Calculations on V_{Au} (q = 0) in L12 AuCu3 (gold-rich environment) with r²SCAN (remark: ends as Cu on Au's site, 4.6 Å from a vacancy of Cu) yield a change in total magnetization of 0.0 μB.

Calculations on V_{Si} (q = 0) in Ru2Si [Pnma, no. 62] (silicon-rich environment) with r²SCAN (remark: ends as Ru on Si's site beside a vacancy of Ru) yield a change in total magnetization of 0.0 μB.

Calculations on a neutral Ti vacancy in NiTi3S6 [R-3] (site 3b at 0 0 0.5, Ti-rich) with r²SCAN (remark: ends as Ni on Ti's site, 4.4 Å from a vacancy of Ni) yield a change in total magnetization of -0.9 μB.

With r²SCAN, we obtain for V_{Cr} (q = 0) in spinel Cr2MnS4 (chromium-rich environment) (remark: ends as Mn on Cr's site beside a vacancy of Mn) a change in total magnetization of 4 μB.

With r²SCAN, we obtain for V_{Ta} (q = 0) in C5Ta2Zr3 [R-3m, no. 166] (tantalum-rich environment) (remark: ends as Zr on Ta's site beside a vacancy of Zr) a change in total magnetization of 0.0 μB.

Calculations on V_{Ge} (q = 0) in GaGeMn [P4/nmm, no. 129] (germanium-rich environment) with r²SCAN (remark: ends as Ga on Ge's site beside a vacancy of Ga) yield a change in total magnetization of 0.0 μB.

With r²SCAN, we obtain for a neutral Ge vacancy in orthorhombic Cu2GeSe3 [Imm2] (Ge-rich) (remark: ends as Cu on Ge's site beside a vacancy of Cu) a change in total magnetization of 0.0 μB.

With r²SCAN, we obtain for a neutral Bi vacancy in Ag3BiCd2O6 [C2/m] (Bi-rich) (remark: ends as Ag on Bi's site beside a vacancy of Ag) a change in total magnetization of 0.0 μB.

Calculations on a neutral Zr vacancy in ZrTi2O [Cmmm] (Zr-rich) with r²SCAN (remark: ends as Ti on Zr's site beside a vacancy of Ti) yield a change in total magnetization of 0.0 μB.

Calculations on V_{Ge} (q = 0) in GeSnTe2 [R3m, no. 160] (germanium-rich environment) with r2SCAN+rVV10 (remark: ends as Sn on Ge's site, 4.6 Å from a vacancy of Sn) yield a change in total magnetization of 0.0 μB.

Calculations on V_{Ca} (q = 0) in AuCa2N [Cmcm, no. 63] (4c position, (x, y, z) = (0, 0.28, 0.25), calcium-rich environment) with r²SCAN (remark: ends as Au on Ca's site beside a vacancy of Au) yield a change in total magnetization of 0.0 μB.

Calculations on V_{Sn} (q = 0) in Cu2SnZr [P63/mmc, no. 194] (tin-rich environment) with r²SCAN (remark: ends as Cu on Sn's site, 4.2 Å from a vacancy of Cu) yield a change in total magnetization of 0.0 μB.

With r2SCAN+rVV10, we obtain for V_{In} (q = 0) in In4S4Sn [Pa-3, no. 205] (24d (0.03, 0.57, 0.73), In-rich chemical potentials) (remark: ends as Sn on In's site beside a vacancy of Sn) a change in total magnetization of 1 μB.

Calculations on V_{Cr} (q = 0) in spinel Cr2CuSe4 (chromium-rich environment) with r²SCAN (remark: ends as Cu on Cr's site, 4.3 Å from a vacancy of Cu) yield a change in total magnetization of -4.1 μB.

With r²SCAN, we obtain for a neutral Be vacancy in Cu2BeSiS4 [I-42m] (Be-rich) (remark: ends as Cu on Be's site beside a vacancy of Cu) a change in total magnetization of 0.0 μB.

Calculations on V_{Cd} (q = 0) in BeCdP4Sn2 [I-4, no. 82] (cadmium-rich environment) with r²SCAN (remark: ends as Be on Cd's site beside a vacancy of Be) yield a change in total magnetization of 0.0 μB.

With r²SCAN, we obtain for a neutral Sb vacancy in half-Heusler MgNiSb [F-43m] (Sb-rich) (remark: ends as Ni on Sb's site beside a vacancy of Ni) a change in total magnetization of 0.0 μB.

Calculations on V_{Ti} (q = 0) in AlCTi2 [R-3m, no. 166] (titanium-rich environment) with r²SCAN (remark: ends as Al on Ti's site beside a vacancy of Al) yield a change in total magnetization of 0.0 μB.

With r²SCAN, we obtain for V_{Ir} (q = 0) in IrNiRuTa [Pmmm, no. 47] (iridium-rich environment) (remark: ends as Ru on Ir's site, 4.6 Å from a vacancy of Ru) a change in total magnetization of 0.0 μB.

Calculations on V_{Ag} (q = 0) in AgPd4Sc5 [P4/mmm, no. 123] (silver-rich environment) with r²SCAN (remark: ends as Pd on Ag's site beside a vacancy of Pd) yield a change in total magnetization of 0.0 μB.

Calculations on a neutral In vacancy in ZrAl3-type Pd3In [I4/mmm] (In-rich) with r²SCAN (remark: ends as Pd on In's site, 5.0 Å from a vacancy of Pd) yield a change in total magnetization of 0.0 μB.

With r2SCAN+rVV10, we obtain for V_{Cd} (q = 0) in Ag2CdSe4Si [I-42m, no. 121] (cadmium-rich environment) (remark: ends as Ag on Cd's site beside a vacancy of Ag) a change in total magnetization of 0.0 μB.

With r²SCAN, we obtain for V_{Ti} (q = 0) in Pd3Ti2 [Cmcm, no. 63] (titanium-rich environment) (remark: ends as Pd on Ti's site beside a vacancy of Pd) a change in total magnetization of 0.0 μB.

With r²SCAN, we obtain for V_{Ru} (q = 0) in 6H-Ba3InO9Ru2 (ruthenium-rich environment) (remark: ends as In on Ru's site beside a vacancy of In) a change in total magnetization of 2 μB.

Calculations on V_{Ge} (q = 0) in C38-type AlGeMn (germanium-rich environment) with r²SCAN (remark: ends as Al on Ge's site beside a vacancy of Al) yield a change in total magnetization of -1.5 μB.